Calculated properties

transition-state theory on r2SCAN+rVV10 predicts that MoO2Cl2 adsorbed on a full inhibitor layer of butylphosphonic acid (bound by BuPO3H2 + OH* → PC4H10O3* + H2O; 5.4 per nm²) on amorphous Al2O3 with 7.2 OH per nm² (1.11 nm² cell, gas at 10 Pa) (remark: not checked against measurements; one patch of a glass that a learned potential made; the reference layer relaxed to a lower form; the slab has a lower form; with estimated vibrations) has a log10 of the equilibrium fractional coverage by the intact molecule, ignoring reactions (400 °C) of -10.0.
transition-state theory on r2SCAN+rVV10 gives W(CO)6 adsorbed on a full inhibitor layer of butanethiol (bound by BuSH → C4H9S* + ½ H2; 5.6 per nm²), less one molecule per cell, on clean (100)-oriented TiN surface (10 Pa gas pressure, 1.78 nm² cell) (remark: not checked against measurements; a structure isn't fully relaxed; the reference layer relaxed to a lower form; with estimated vibrations) a log10 of the equilibrium fractional coverage by the intact molecule, ignoring reactions (250 °C) of -8.9.
transition-state theory on rev-vdW-DF2//r2SCAN+rVV10 gives tricarbonyl(1,3-cyclohexadiene)ruthenium adsorbed on a full inhibitor layer of (dimethylamino)trimethylsilane (bound by SiMe3(NMe2) + H* → SiC3H9* + C2H7N; 0.7 per nm²) on methylated amorphous SiO2 with 2.8 Si-CH3/nm² and 1.4 OH/nm² (model of SiOCH) (10 Pa gas pressure, 1.45 nm² cell) (remark: not checked against measurements; one patch of a glass that a learned potential made; the slab may have a lower form; with estimated vibrations) a log10 of the equilibrium fractional coverage by the intact molecule, ignoring reactions (250 °C) of -9.4.
transition-state theory on r2SCAN+rVV10 predicts that (1,3-cyclohexadiene)(p-cymene)ruthenium adsorbed on a full inhibitor layer of acetic acid (bound by AcOH + NH2* → C2H3O2* + NH3; 4.3 per nm²), less one molecule per cell, on amorphous Si3N4 with 4.3 NH2 and 4.3 NH per nm² (1.16 nm² cell, gas at 10 Pa) (remark: not checked against measurements; one patch of a glass that a learned potential made; the slab has a lower form; with estimated vibrations) has a log10 of the equilibrium fractional coverage by the intact molecule, ignoring reactions (250 °C) of -5.6.
transition-state theory on rev-vdW-DF2//r2SCAN+rVV10 gives (cyclopentadienyl)tris(dimethylamido)hafnium adsorbed on a full inhibitor layer of methanesulfonic acid (bound by MeSO3H → CH3SO3* + ½ H2; 5.7 per nm²), less one molecule per cell, on clean ruthenium (0001) surface (10 Pa gas pressure, 1.57 nm² cell) (remark: not checked against measurements; with estimated vibrations) a log10 of the equilibrium fractional coverage by the intact molecule, ignoring reactions (250 °C) of -10.6.
transition-state theory on rev-vdW-DF2//r2SCAN+rVV10 gives NH3 adsorbed on a full inhibitor layer of acetylacetone (enol) (bound by Hacac → C5H7O2* + ½ H2; 2.7 per nm²) on clean copper (111) surface (10 Pa gas pressure, 1.48 nm² cell) (remark: r2SCAN+rVV10 missed its lab check on layers' densities and losses; includes a rearrangement of the surface) a log10 of the equilibrium fractional coverage by the intact molecule, ignoring reactions (250 °C) of -7.9.
transition-state theory on HSE06-D3(BJ)//r2SCAN+rVV10 gives H2 adsorbed on amorphous WO3 with 4.1 OH per nm² (a model of tungsten's native oxide), carrying the product of Mo(CO)6 → Mo(CO)5* + CO (10 Pa gas pressure, 1.46 nm² cell) (remark: not checked against measurements; one patch of a glass that a learned potential made; the precursor's own reaction is doubtful) a log10 of the equilibrium fractional coverage by the intact molecule, ignoring reactions (250 °C) of -7.2.
transition-state theory on HSE06-D3(BJ)//r2SCAN+rVV10 gives trimethoxy(propyl)silane adsorbed on amorphous TiO2 with 4.1 OH per 100 Å² of surface (10 Pa gas pressure, 1.46 nm² cell) (remark: not checked against measurements; one patch of a glass that a learned potential made) a log10 of the equilibrium fractional coverage by the intact molecule, ignoring reactions (250 °C) of -2.9.